Q: What does scalar-relativistic CCSD(T) give for an isolated pair of neutral Be and Y atoms (lowest electronic state found, relative to the separate atoms) (remark: not checked against measurements)?
A: The energy relative to the separated atoms at R = 0.1 Å is 10732.4 eV, the energy relative to the separated atoms at R = 0.125 Å is 7412.4 eV, the energy relative to the separated atoms at R = 0.15 Å is 5355.6 eV, the energy relative to the separated atoms at R = 0.2 Å is 3101.8 eV, the energy relative to the separated atoms at R = 0.25 Å is 2003.9 eV and the energy relative to the separated atoms at R = 0.3 Å is 1386.4 eV.

Q: What does DFT (PBEsol) give for monoclinic (P21/c) ZrO2 with uncompensated vacancies on 3.12% of the O sites (stress-free, Zr32O62 cell) (remark: not checked against measurements)?
A: The εr^S (static, mean) is 21.2, the tr(ε∞)/3 is 6.14, the minimum principal value of the static relative permittivity tensor at fixed strain is 17.2, the ε2^S (static, ε1^S ≤ ε2^S ≤ ε3^S, principal values) is 22.3 and the highest principal component of the static clamped-strain permittivity is 24.2.

Task: estimate the r2SCAN+rVV10//rev-vdW-DF2 result for the reaction SiCH3* → CH3* + Si* on Si-terminated MnP-type RhSi(011) (axes b < a < c) (remark: the same calculation in rev-vdW-DF2 missed its lab check).
Answer: intrinsic activation energy of the surface step, from the adsorbed reactant 1.08 eV

Task: estimate the ωB97M-V/SMD//B3LYP-D4 with 12 explicit outer waters result for aqueous-phase [Ni(C₃H₂O₄)(H₂O)₄] (octahedral, triplet, ligand bound by 2 carboxyl O; ligand, in any protonation state: malonate).
Answer: total outer-water charge (IAO) 0.05 e

Q: What does LAK on r2SCAN geometries give for an In atom (neighbours O at 2.12, 2.12 and 2.13 Å; nearest metal In at 3.25 Å; 2.36 Å from the defect) with the most spin in its sphere at an O vacancy (charge +1; the missing O was bonded to 3 In and 1 Ga; nearest metals In at 2.3 Å, Ga at 2.3 Å, In at 2.4 Å, In at 2.5 Å and In at 3.6 Å) in reduced-density amorphous InGaZnO₄ (ρ = 4.75 g cm⁻³) (remark: a learned potential made the glass; this form is never the stable one in HSE06)?
A: The s-channel spin population in the atom's projector augmented-wave sphere is 0.081 electrons, the on-site p spin magnetisation within the PAW radius is 0.072 electrons and the d-orbital spin population in the atom's PAW sphere is 0.006 electrons.

Q: What does RPBE + defect scattering theory give for substitutional gold in W (No. 229)?
A: The specific residual resistivity (dilute limit) is 9.77 μΩ cm per at.%.

Task: estimate the r2SCAN-D4//ωB97X-D3(BJ) result for Au–C₂H₄ bond cleavage in gas-phase Au(C₂H₄) (remark: not checked against measurements).
Answer: D_0 0.81 eV

Task: estimate the r2SCAN+rVV10 result for ZnEt2 adsorbed on Si0.5Ge0.5(100), with OH on each dimer's Si and H on its Ge, on alternate sides of the row (coverage 0.82 per nm², intact) (remark: not checked against measurements; one random arrangement of the alloy; at best metastable, as a reacted form is lower in r2SCAN+rVV10).
Answer: E_slab+ads − E_slab − E_ads,free -0.85 eV

Task: estimate the PBEsol ΔSCF on r2SCAN+rVV10 geometries result for a Hf atom (bonded to 4 F, and to O of the surface) of intact adsorbed HfF4 on O/TiN(111) (1 ML in bulk-continuation N sites, 1/3 of the O present as OH) (coverage 1.08 per nm²) (remark: not checked against measurements; an idealized termination; less sure for a transition metal in a compound).
Answer: ΔEB(Hf 4f7/2) relative to Hf bound to 4 F in HfF₄(g), with the adsorbate-free work function φ added to the Fermi-referenced EB -4.09 eV

Q: What does harmonic transition-state theory on optB88-vdW//rev-vdW-DF2 give for the reaction SiHN(C(CH3)(NCH3))(CH3)* → SiN(C(CH3)(NCH3))(CH3)* + H* on Ru(0001) (remark: the same calculation in rev-vdW-DF2 missed its lab check on barriers)?
A: The lg(k_fwd/s⁻¹) at 200 °C is 10.8, the lg(k_fwd/s⁻¹) at 300 °C is 11.2, the lg(k_fwd/s⁻¹) at 400 °C is 11.5 and the log10 of the reverse rate constant in s⁻¹ at 300 °C, per site at unit coverages is 10.2.

Task: estimate the r2SCAN+rVV10 result for an F atom (bonded to W, and to Al of the surface; one of 3 alike) of intact adsorbed WF6 on AlN(101̄0) (clean surface) (coverage 1.08 per nm²) (remark: partly dissociated, with a bond stretched by over 18%; at best metastable, as a reacted form is lower).
Answer: F-W bond distance 2.20 Å, F–Al bond length to the surface 1.82 Å and vertical distance above the highest heavy atom of the adsorbate-free surface 1.5 Å

Q: What does DFT (PBEsol) give for the band of the wag of GeH2 bonded to two Si (mixed with the twist of GeH2 bonded to two Si; one mode per cell) at the reacting site before the step H* + H* → H2(g) (with one atom from each of two neighbouring top atoms that aren't dimerised (SiH-H and GeH-H); each site atom also has an outer H) on H-covered Si(001)-2×1 (2.4 nm² cell) (remark: not checked against measurements; rough, from few k-points)?
A: The infrared intensity per cell, sum of the two in-plane polarizations is 390 km/mol.

Task: estimate the PBEsol on HSE06 geometries result for Si on Hf's site next to a vacancy of O in monoclinic HfO2 (P21/c) (charge +1, spin 1/2, on the O site with 3 Hf at a mean 2.08 Å, about C1 symmetry, nucleus: Hf with 6 O at 2.02 to 2.24 Å, with the most spin) (remark: this charge is never the stable one).
Answer: Voronoi spin population of the atom 0.302 electrons

Task: estimate the optB88-vdW//rev-vdW-DF2 result for the elementary step CH₃C(O)O* + * → CH₂C(O)O* + H* on Ir(111) (remark: the same calculation in rev-vdW-DF2 missed its lab check).
Answer: intrinsic activation energy of the surface step, from the adsorbed reactant 1.42 eV

Q: What does hybrid DFT (HSE06) give for an O vacancy near the interface of amorphous Al2O3 on amorphous SiO2 (5.9 Å into the amorphous SiO2 from interface 1, at a site bonded to 2 Si) (remark: one site in one model; not converged with the cell's size; this method missed its lab check)?
A: The E(+2/+1) − EV, with EV of amorphous Al₂O₃ is 2.36 eV, the trap depth below the conduction band of amorphous Al₂O₃, +2/+1 transition is 3.08 eV, the E(+2/+1) − EV, with EV of amorphous SiO₂ is 2.87 eV, the trap depth below the conduction band of amorphous SiO₂, +2/+1 transition is 4.60 eV, the E(+1/0) − EV, with EV of amorphous Al₂O₃ is 2.45 eV and the trap depth below the conduction band of amorphous Al₂O₃, +1/0 transition is 2.99 eV.

Task: estimate the RPBE result for CrB-type YSi (Cmcm) (remark: not checked against measurements).
Answer: (ħω_p,a)² 3.97 eV², squared Drude plasma frequency (ħω_p)² along b 7.36 eV² and square of the intraband plasma energy along the c axis 28.2 eV²